With r2SCAN on HSE06 geometries, we obtain for C on Si's site next to Sb on Si's site in diamond cubic Si [Fd-3m] (charge 0, spin 1/2, about C3v symmetry, nucleus: Si with 3 Si at 2.34 Å and 1 Sb at 2.57 Å, 4.32 Å from the atom with the most spin, mean of 3 alike) (remark: the isotropic part lacks core polarization) an A$_{iso}$(²⁹Si) of -11.0 MHz and an A$_{dip}$(²⁹Si) (A∥ = A$_{iso}$ + 2A_dip) of -3.85 MHz.
Calculations on a substitutional Mn impurity at the Si site in 4H-SiC (4H polytype, charge +1, spin 1, on the hexagonal site of Si, about C3v symmetry, nucleus: Si with 4 C at 1.88 to 1.90 Å, 3.1 Å from the atom with the most spin, mean of 9 alike) with r2SCAN on HSE06 geometries (remark: may be spin-contaminated; the isotropic part lacks core polarization) yield an A$_{iso}$(²⁹Si) of -14.0 MHz and an A$_{dip}$(²⁹Si) (A∥ = A$_{iso}$ + 2A_dip) of -1.22 MHz.
With PBEsol on HSE06 geometries, we obtain for a N-site vacancy in beta-Si$_3$N$_4$ [P6$_3$/m] (charge -2, spin 1/2, on the N site with 3 Si at a mean 1.74 Å, about Cs symmetry, nucleus: Si with 3 N at 1.83 to 1.91 Å and 2 Si at 2.47 Å, with the most spin) (remark: the isotropic part lacks core polarization) an A$_{iso}$(²⁹Si) of -481 MHz and an A$_{dip}$(²⁹Si) (A∥ = A$_{iso}$ + 2A_dip) of -15.6 MHz.
Calculations on the C–Ge complex (C$_{O}$–Ge$_{Si}$) in alpha-quartz SiO$_2$ [P3$_2$21] (charge 0, spin 1, about C1 symmetry, nucleus: Si with 3 O at 1.60 to 1.62 Å and 1 C at 1.79 Å, 1.79 Å from the atom with the most spin) with DD-PBE0 on HSE06 geometries (remark: the isotropic part lacks core polarization) yield an A$_{iso}$(²⁹Si) of 27.6 MHz and an A$_{dip}$(²⁹Si) (A∥ = A$_{iso}$ + 2A_dip) of -1.74 MHz.